Computed values

| Crystal | Space group | System | Method | Remark | Enthalpy of formation [eV/atom] |
|---|---|---|---|---|---|
| AlB5O | C2/m | - | MACE-MPA-0 (machine-learned potential) | - | -0.55 |
| magnesium titanate | - | two-dimensional crystal | MACE-MPA-0 (machine-learned potential) | doubtful | -2.81 |